Calculated properties

C15 TaV2 [Fd-3m] (-0.8% biaxial strain in the (111) plane) was studied in HSE06 hybrid DFT, where its lowest ω_opt(Γ) (< 0 if imaginary) equals 91.34 cm-1.

Within r2SCAN meta-GGA, GaIn3N3As [P3m1] is found to have a lowest ω_opt(Γ) (< 0 if imaginary) of 33.71 cm-1.

Within PET-OMat-S (machine-learned potential), the Sc-Cu-Sn compound Sc3Cu2Sn3 [P-62m] is found to have a lowest ω_opt(Γ) (< 0 if imaginary) of 77.42 cm-1.

Within DFT (PBEsol), ordered Mg0.2Hg0.6Zn0.2S [R3m] is found to have a lowest ω_opt(Γ) (< 0 if imaginary) of 20.22 cm-1.

Within DFT (PBEsol), TaVCr4Ga2 [I4/mmm] (remark: doubtful) is found to have a lowest ω_opt(Γ) (< 0 if imaginary) of 37.87 cm-1.

Nb2Ta2AsN3 [Pmm2] ((001) in-plane biaxial strain of +1.6%) was studied in r2SCAN meta-GGA, where its lowest ω_opt(Γ) (< 0 if imaginary) equals 84.52 cm-1.

Within PET-OMAD-S (machine-learned potential), the Y-Ru-Ir compound YRuIr [Imma] ((001) in-plane biaxial strain of +1.5%) is found to have a lowest ω_opt(Γ) (< 0 if imaginary) of 50.26 cm-1.

Within SevenNet-l3i5 (machine-learned potential), Ti2N2O [C2/m] is found to have a lowest ω_opt(Γ) (< 0 if imaginary) of 125.9 cm-1.

BaAlBO3F2 [P63/m] was studied in r2SCAN meta-GGA, where its lowest ω_opt(Γ) (< 0 if imaginary) equals 77.92 cm-1, its mean phonon thermal conductivity κph at a temperature of 300 K equals 2.821 W m-1 K-1, its c-axis phonon thermal conductivity κph at room temperature equals 2.441 W m-1 K-1 and its orientation-averaged phonon thermal conductivity at room temperature for isotopically pure material equals 2.860 W m-1 K-1.

Within DFT (PBEsol), TeN2 [Fd-3m] is found to have a lowest ω_opt(Γ) (< 0 if imaginary) of -256.7 cm-1.

ordered BCl0.5Br2.5 [Pm] (pressure: 2 GPa) was studied in PET-MAD-S 1.6+D3(BJ) (machine-learned potential), where its lowest ω_opt(Γ) (< 0 if imaginary) equals 38.73 cm-1.

tin molybdenum germanide (SnMoGe2) [Pmc2_1] (constrained to the SnPbGe2 lattice) was studied in r2SCAN meta-GGA, where its lowest ω_opt(Γ) (< 0 if imaginary) equals 42.24 cm-1.

Within PBEsol+D3(BJ), Mg2Si (magnesium silicide) [Fm-3m] ((110) in-plane biaxial strain of -1.5%) is found to have a lowest ω_opt(Γ) (< 0 if imaginary) of 274.3 cm-1.

the Y-Zr compound YZr3 [P4/mmm] was studied in DFT (PBEsol), where its lowest ω_opt(Γ) (< 0 if imaginary) equals 65.83 cm-1.

Within DFT (PBEsol), the W-Pt-Rh compound WPtRh [I4mm] is found to have a lowest ω_opt(Γ) (< 0 if imaginary) of 113.4 cm-1, a phonon-limited basal-plane resistivity at room temperature of 8.648 μΩ-cm, a phonon contribution to the c-axis resistivity at room temperature of 40.24 μΩ-cm and a mean free path of electrons at room temperature of 6.672 nm.

Within HSE06 hybrid DFT, aluminum platinum phosphide (AlPt5P) [P4/mmm] is found to have a lowest ω_opt(Γ) (< 0 if imaginary) of 66.28 cm-1.

ordered Mg0.5Hg0.25Zn0.25Te [Pmm2] was studied in DFT (PBEsol), where its lowest ω_opt(Γ) (< 0 if imaginary) equals 25.12 cm-1.

Within HSE06 hybrid DFT, NiSiO3 [R-3] (-1.5% uniaxial strain along [0001]) is found to have a lowest ω_opt(Γ) (< 0 if imaginary) of 210.7 cm-1.

B8 barium oxide (-2.4% strain applied along the [1-100] axis) was studied in r2SCAN meta-GGA, where its lowest ω_opt(Γ) (< 0 if imaginary) equals 80.04 cm-1, its average electronic part of the relative permittivity equals 4.194 and its polarization-averaged long-wavelength refractive index equals 2.048. Experiment gives unstrained BaO (Fm-3m) an electronic permittivity of 4 (square of refractive index) and a refractive index of 1.883 (extrapolated to infinite wavelength).

Within HSE06 hybrid DFT, ordered Cd0.2Zn0.8S0.6Te0.4 [R3m] ((11-20) in-plane biaxial strain of +1.5%) is found to have a lowest ω_opt(Γ) (< 0 if imaginary) of 30.36 cm-1.

Within HSE06 hybrid DFT, the Sr-Pt-Sn compound SrPt3Sn2 [P6/mmm] is found to have a lowest ω_opt(Γ) (< 0 if imaginary) of -43.58 cm-1.

Within r2SCAN meta-GGA, GaIn5As2Sb4 [C2] ((001) in-plane biaxial strain of +3%) is found to have a lowest ω_opt(Γ) (< 0 if imaginary) of 45.09 cm-1.

Within vdW-DF-cx, potassium silver hydride (KAgH2) [C2/m] is found to have a lowest ω_opt(Γ) (< 0 if imaginary) of 28.30 cm-1.

Within DFT-LDA, NaBeAs [P-6m2] is found to have a lowest ω_opt(Γ) (< 0 if imaginary) of 135.6 cm-1.

Ba2HfSe4 [I4/mmm] was studied in DFT (PBEsol), where its lowest ω_opt(Γ) (< 0 if imaginary) equals 11.80 cm-1.

SiC (silicon carbide) [P3m1] was studied in PET-OMat-S (machine-learned potential), where its lowest ω_opt(Γ) (< 0 if imaginary) equals 164.2 cm-1.

Within SevenNet-l3i5 (machine-learned potential), barium scandium tin oxide (Ba2ScSnO6) [Fm-3m] is found to have a lowest ω_opt(Γ) (< 0 if imaginary) of 82.11 cm-1.

TaVTi4Ga2 [I4/mmm] (on the lattice of TaVMn4Ga2) was studied in MACE-MPA-0 (machine-learned potential), where its lowest ω_opt(Γ) (< 0 if imaginary) equals 66.09 cm-1.

Within DFT (PBEsol), LaZn4Si3 [P4/mmm] is found to have a lowest ω_opt(Γ) (< 0 if imaginary) of 64.47 cm-1.

Within DFT (PBEsol), strontium titanium lead oxide (Sr2TiPbO6) [C2/m] is found to have a lowest ω_opt(Γ) (< 0 if imaginary) of 77.12 cm-1, an average electronic part of the relative permittivity of 5.872 and a polarization-averaged long-wavelength refractive index of 2.423.

CdPb4S3Se2 [I4mm] ((110) in-plane biaxial strain of +1.5%) was studied in DFT (PBEsol), where its lowest ω_opt(Γ) (< 0 if imaginary) equals -37.83 cm-1.

Within r2SCAN meta-GGA, ordered InP0.8Sb0.2 [Imm2] ((100) in-plane biaxial strain of -3.6%) is found to have a lowest ω_opt(Γ) (< 0 if imaginary) of 40.54 cm-1.